Calculated properties

Calculations on an O atom (bonded to 1 In, 1 Ga and 2 Zn; 3.55 Å from the defect) at an O vacancy (charge +2; the missing O was bonded to 1 Ga and 2 Zn; nearest metals Zn at 2.1 Å, Zn at 3.1 Å, Zn at 3.3 Å, Zn at 3.4 Å and In at 3.4 Å) in low-density amorphous InGaZnO$_4$ (5.24 g/cm³) with LAK on r²SCAN geometries (remark: such values missed their lab check; a learned potential made the glass; includes a lasting rearrangement of the glass) yield a ¹⁷O quadrupole coupling C_Q (eQV_zz/h) of 4.10 MHz. With HSE06 on r²SCAN geometries, we obtain for an O atom (bonded to 2 Ga and 2 Zn; to 2 Ga and 1 Zn without the defect; 2.48 Å from the defect) at interstitial H (charge -1; as H on metal; nearest metals Ga at 1.7 Å, Zn at 1.8 Å, Ga at 2.2 Å, Ga at 2.6 Å and In at 3.5 Å) in amorphous In-Ga-Zn oxide (In:Ga:Zn = 1:3:6) (remark: such values missed their lab check; a learned potential made the glass; usually not the lowest form at this charge) a ¹⁷O quadrupole coupling C_Q (eQV_zz/h) of 2.93 MHz. With HSE06 on r²SCAN geometries, we obtain for an O atom (bonded to 2 In and 2 Ga; 3.28 Å from the defect) at an O vacancy holding one H (charge +1; as H on metal; the missing O was bonded to 1 In and 3 Ga; nearest metals Ga at 2.0 Å, In at 2.3 Å, Ga at 2.4 Å, Ga at 2.9 Å and In at 3.6 Å) in amorphous In-Ga oxide (In:Ga = 1:5) (remark: such values missed their lab check; a learned potential made the glass) a ¹⁷O quadrupole coupling C_Q (eQV_zz/h) of 3.72 MHz. With LAK on r²SCAN geometries, we obtain for an O atom (bonded to 3 Zn at 1.87 to 1.93 Å) in amorphous oxide of Ga and Zn in the atomic ratio 1:5 (defect-free, quenched sample 2) (remark: such values missed their lab check; a learned potential made the glass) a ¹⁷O quadrupole coupling C_Q (eQV_zz/h) of 2.80 MHz.